Simulation summary

compound	case	theory	remark	core-level Zn 2p binding-energy shift (relative to its element's mean in the defect-free film) [eV]
a-InGaZnO4 at a low density of 5.53 g/cm³	Zn atom (with a share of the trapped electrons; neighbours O at 1.84, 2.06 and 2.11 Å; nearest metal In at 2.43 Å; 3.86 Å from the defect) at an O vacancy holding one H (charge -1; as H on metal; the missing O was bonded to 3 In and 1 Ga; nearest metals Ga at 1.9 Å, In at 2.6 Å, In at 2.7 Å, In at 3.1 Å and Ga at 3.2 Å)	r2SCAN ΔSCF	not checked against measurements; a learned potential made the glass; metals trap two of the electrons, and in HSE06 such forms are almost never as stable as charge +1; includes a lasting rearrangement of the glass; without the cell's charged background, about 0.2 eV higher per unit of positive charge	-0.14